First-principles data

the study of adsorption in HSE06+D4 (starting from r²SCAN's structures) run on ErMgAu (P-62m), (11-21) surface (remark: on one of two sides that nearly tie) finished: ΔE_ads(CO) at the HSE06-D4 level = -1.61 eV, ΔΔE_ads(H − CO) with the D4-corrected HSE06 hybrid functional = 0.54 eV
the study of adsorption in HSE06+D4 (starting from r²SCAN's structures) run on (101)-oriented orthorhombic potassium gallium antimonide KGaSb4 surface (Pnma) finished: ΔE_ads(CO) at the HSE06-D4 level = -0.31 eV
the study of adsorption in HSE06+D4 (starting from r²SCAN's structures) run on B-Nb2O5 (C2/c), (111) surface finished: ΔE_ads(CO) at the HSE06-D4 level = -0.45 eV
the study of adsorption in HSE06+D4 (starting from r²SCAN's structures) run on (2-1-11)-oriented trigonal molybdenum aluminum germanide MoAlGe surface (P3_212) finished: ΔE_ads(CO) at the HSE06-D4 level = -2.33 eV
the study of adsorption in HSE06+D4 (starting from r²SCAN's structures) run on (010)-oriented monoclinic copper cadmium aluminum telluride CuCdAlTe3 surface (Cm) finished: ΔE_ads(CO) at the HSE06-D4 level = -0.66 eV
the study of adsorption in HSE06+D4 (starting from r²SCAN's structures) run on K2U3Te4O18 (P-1), (100) surface finished: ΔE_ads(CO) at the HSE06-D4 level = -0.26 eV
the study of adsorption in HSE06+D4 (starting from r²SCAN+rVV10's structures) run on (010)-oriented orthorhombic rubidium zinc gold sulfide RbZnAuS2 surface (Cmme) finished: ΔE_ads(CO) at the HSE06-D4 level = -0.29 eV
the study of adsorption in HSE06+D4 (starting from r²SCAN's structures) run on (110)-oriented rock-salt zirconium monoboride surface finished: ΔE_ads(CO) at the HSE06-D4 level = -2.81 eV
the study of adsorption in HSE06+D4 (starting from r²SCAN's structures) run on (001)-oriented orthorhombic titanium zinc boride Ti3ZnB4 surface (Pmmm) finished: ΔE_ads(CO) at the HSE06-D4 level = -4.13 eV
the study of adsorption in HSE06+D4 (starting from r²SCAN+rVV10's structures) run on (1110)-oriented tetragonal magnesium cadmium telluride MgCd4Te5 surface (I-4m2) finished: ΔE_ads(CO) at the HSE06-D4 level = -0.51 eV
the study of adsorption in HSE06+D4 (starting from r²SCAN+rVV10's structures) run on (10-1)-oriented triclinic AlSb2Se2Br4 surface (P-1) finished: ΔE_ads(CO) at the HSE06-D4 level = -0.30 eV
the study of adsorption in HSE06+D4 (starting from r²SCAN+rVV10's structures) run on (110)-oriented tetragonal Ga2GeS surface (I-42d) finished: ΔE_ads(CO) at the HSE06-D4 level = -0.39 eV
the study of adsorption in HSE06+D4 (starting from r²SCAN's structures) run on Ti2TcRh (Fm-3m), (110) surface finished: ΔE_ads(CO) at the HSE06-D4 level = -2.57 eV
the study of adsorption in HSE06+D4 (starting from r²SCAN+rVV10's structures) run on (01-1)-oriented triclinic bismuth zirconium niobium oxide BiZr2NbO8 surface (P-1), slab: large finished: ΔE_ads(CO) at the HSE06-D4 level = -0.37 eV
the study of adsorption in HSE06+D4 (starting from r²SCAN's structures) run on Al2SiTe (I-42d), (110) surface finished: ΔE_ads(CO) at the HSE06-D4 level = -0.70 eV
the study of adsorption in HSE06+D4 (starting from r²SCAN's structures) run on (001)-oriented monoclinic sodium indium antimonide NaInSb surface (C2/m) finished: ΔE_ads(CO) at the HSE06-D4 level = -0.23 eV
the study of adsorption in HSE06+D4 (starting from r²SCAN+rVV10's structures) run on (110)-oriented tetragonal zinc beryllium telluride ZnBeTe2 surface (I-42d), slab: large finished: ΔE_ads(CO) at the HSE06-D4 level = -0.86 eV
the study of adsorption in HSE06+D4 (starting from r²SCAN's structures) run on (001)-oriented monoclinic AgVOF4 surface (P2_1/c) finished: ΔE_ads(CO) at the HSE06-D4 level = -0.46 eV
the study of adsorption in HSE06+D4 (starting from r²SCAN's structures) run on (001)-oriented cadmium tin phosphide chalcopyrite surface finished: ΔE_ads(CO) at the HSE06-D4 level = -0.30 eV
the study of adsorption in HSE06+D4 (starting from r²SCAN+rVV10's structures) run on (100)-oriented rock-salt strontium oxide surface (Fm-3m) finished: ΔE_ads(CO) at the HSE06-D4 level = -0.90 eV
the study of adsorption in HSE06+D4 (starting from r²SCAN+rVV10's structures) run on (0001)-oriented rhombohedral thallium terbium telluride TlTbTe2 surface (R-3m) finished: ΔE_ads(CO) at the HSE06-D4 level = -0.26 eV
the study of adsorption in HSE06+D4 (starting from r²SCAN's structures) run on VO (Pmmn), (010) surface finished: ΔE_ads(CO) at the HSE06-D4 level = -1.24 eV, ΔE_ads(H2O) at the HSE06-D4 level = -0.70 eV, HSE06+D4 adsorption energy difference (CO minus H2O) = -0.54 eV
the study of adsorption in HSE06+D4 (starting from r²SCAN's structures) run on (110)-oriented CsCl-type TiRu surface finished: ΔE_ads(CO) at the HSE06-D4 level = -2.519 eV
the study of adsorption in HSE06+D4 (starting from r²SCAN's structures) run on (110)-oriented tetragonal In2SiTe surface (I-42d) finished: ΔE_ads(CO) at the HSE06-D4 level = -0.69 eV
the study of adsorption in HSE06+D4 (starting from r²SCAN's structures) run on rhombohedral La2Rh3Ga intermetallic (R-3m), (0001) face finished: ΔE_ads(CO) at the HSE06-D4 level = -2.92 eV
the study of adsorption in HSE06+D4 (starting from r²SCAN+rVV10's structures) run on (100)-oriented cubic magnesium zinc telluride Mg3ZnTe4 surface (P-43m) finished: ΔE_ads(CO) at the HSE06-D4 level = -0.40 eV
the study of adsorption in HSE06+D4 (starting from r²SCAN's structures) run on (100)-oriented luzonite-type InGa3P4 surface (P-43m) finished: ΔE_ads(CO) at the HSE06-D4 level = -0.27 eV
the study of adsorption in HSE06+D4 (starting from r²SCAN's structures) run on (112)-oriented orthorhombic scandium platinum silicide ScPt2Si surface (Cmcm) finished: ΔE_ads(CO) at the HSE06-D4 level = -1.72 eV
the study of adsorption in HSE06+D4 (starting from r²SCAN's structures) run on (10-14)-oriented rhombohedral Sc2SiTe surface (R-3m) finished: ΔE_ads(CO) at the HSE06-D4 level = -0.95 eV
the study of adsorption in HSE06+D4 (starting from r²SCAN+rVV10's structures) run on (001)-oriented tetragonal AgIn3As2S2 surface (P-4m2) finished: ΔE_ads(CO) at the HSE06-D4 level = -0.18 eV
the study of adsorption in HSE06+D4 (starting from r²SCAN's structures) run on (115)-oriented orthorhombic calcium rhodium boride Ca5Rh14B10 surface (Fmmm) finished: ΔE_ads(CO) at the HSE06-D4 level = -2.168 eV
the study of adsorption in HSE06+D4 (starting from r²SCAN's structures) run on (010)-oriented orthorhombic potassium sodium aluminum phosphide K2NaAlP2 surface (Ibam) finished: ΔE_ads(CO) at the HSE06-D4 level = -0.28 eV